Computed values

According to OFR2, orthorhombic V2CuS4 [Imm2] (at 5 GPa) has a density of states within about 0.2 eV of the Fermi level of 0.655 states/eV per atom.
According to r2SCAN+SOC, monoclinic Nb2WTaC4 [Cm] has a density of states within about 0.2 eV of the Fermi level of 0.610 states/eV per atom.
According to WC, C16 Zr2Ni has a density of states within about 0.2 eV of the Fermi level of 1.066 states/eV per atom.
At the GGA-PBEsol level, tetragonal Ti3Fe2Zn [P4/mmm] (at 5 GPa) shows a density of states within about 0.2 eV of the Fermi level of 0.469 states/eV per atom.
At the LAK level, trigonal Ti4Ga2CN [P-3m1] (remark: doubtful: the average over energy may be far from the value at the Fermi level itself, and can even change the other way) shows a density of states within about 0.2 eV of the Fermi level of 0.406 states/eV per atom.
According to vdW-DF-cx, TaPtSe3Te [Cm] (-2.4% biaxial strain in the (100) plane) (remark: doubtful: the average over energy may be far from the value at the Fermi level itself, and can even change the other way) has a density of states within about 0.2 eV of the Fermi level of 0.583 states/eV per atom.
According to PBEsol+SOC, EuGe2-type barium disilicide (-1.5% biaxial strain in the (11-20) plane) has a density of states within about 0.2 eV of the Fermi level of 0.350 states/eV per atom.
According to GGA-PBEsol, tetragonal ordered Hf0.5Zr1.5Pt [P4mm] has a density of states within about 0.2 eV of the Fermi level of 0.530 states/eV per atom.